Calculated properties

At the PBEsol+DMFT level, LaVMnP2 (space group I-4m2, tetragonal) (at the lattice parameters of SrVMnP2) shows a maximum long-time d-shell magnetic moment in the paramagnetic phase of 1.729 μ_B, a largest equal-time local magnetic moment of any d shell of 2.524 μ_B and a mass enhancement m*/m of 2.683.